MgZnO2 (Pmc21) with Sn on 6.25% of the Mg sites (1.3×10²¹ cm⁻³), ordered alloy, periodic array of neutral dopants, at the undoped r2SCAN lattice, no spin-orbit coupling
functional: HSE06 on r²SCAN geometries
remark: not checked against measurements
band velocity relative to the undoped band's (corrected for the array's band folding, conduction band, at the level that one electron per dopant would reach): 0.82
spectral weight kept by the unfolded band (conduction band, at the level that one electron per dopant would reach): 73 %
share of the band on Sn (conduction band, at the level that one electron per dopant would reach): 7.2 %
share of the band on the replaced atom before doping (conduction band, at the level that one electron per dopant would reach): 0.6 %

gallium-doped c-ZnS (F-43m) (Ga on 6.25% of Zn sites, 1.6×10²¹ Ga atoms per cm³), periodic dopants in charge state q = 0, undoped lattice parameters from r2SCAN, w/o SOC
functional: TASK on r²SCAN geometries
remark: not checked against measurements
band velocity relative to the undoped band's (corrected for the array's band folding, conduction band, at the level that one electron per dopant would reach): 0.93
spectral weight kept by the unfolded band (conduction band, at the level that one electron per dopant would reach): 79 %
share of the band on Ga (conduction band, at the level that one electron per dopant would reach): 2.1 %
share of the band on the replaced atom before doping (conduction band, at the level that one electron per dopant would reach): 3.0 %